First-principles data

Q: What does rev-vdW-DF2 give for rhombohedral MgAs2Br2 (space group R-3m)?
A: The volume is 26.6 Å³/atom.

Task: estimate the r2SCAN meta-GGA result for monoclinic Sc2TiS5 (space group C2).
Answer: volume 21.6 Å³/atom